RbGaGeBr<sub>6</sub> (P312, no. 149) by TPSSh => computed bandgap 2.75 eV
BaAg<sub>2</sub>F<sub>8</sub> (I422, no. 97) by N12-SX => computed bandgap 3.93 eV